According to r2SCAN with HSE06 band edges, P on Ge's site in B20 RuGe (P213) (in the growth that favours it most) (remark: further charges may be stable) has a formation energy with Fermi level in mid gap of 0.48 eV. At the r2SCAN level, the (100) surface of CuB2S4O16 (P-1) (ending in O over O, from the bulk band edges) shows an ionization energy of 8.90 eV. According to r2SCAN with HSE06 band edges, Al replacing Ge in Zn2GeSiP4 (I-4) (at the allowed chemical potentials that minimize its formation energy) has a formation energy with Fermi level at valence band top (charge 0) of 0.91 eV and a formation energy with Fermi level at valence band top (charge -1) of 0.94 eV. At the r2SCAN+rVV10 level, MnVS4 (C2/m) shows an exfoliation energy of 22.9 meV/Å², an exfoliation energy of 74 meV/atom, a layer states at Fermi level of 0.20 per eV per atom, a layer band overlap of 0.69 eV and a layer work function of 6.01 eV. According to r2SCAN+rVV10 with HSE06 band edges, In on Cd's site in Mg2CdZn2Te5 (I-4m2) has a unpaired electrons (charge +1) of 0.00, a unpaired electrons (charge 0) of 1 and a unpaired electrons (charge -1) of 0.00. At the r2SCAN level, a (110) slab of AlAg2BSe4 (I-4) (Se termination above AgB and, on the other side, Se termination above AgAl) shows a mean surface energy of 0.33 J/m² and a mean tensile surface stress averaged over directions of 0.8 N/m. At the r2SCAN+rVV10 level, a (10-1) slab of Bi3PS3 (P21/m) (S termination above S and Bi, from the bulk band edges) shows an ionization energy of 5.57 eV. At the r2SCAN on a learned potential's paths level, V_La migration in orthorhombic lanthanum yttriate (Pnma) (ion charge: 3, path: the easiest that leads in all three directions) shows a migration barrier in all three directions of 3.15 eV.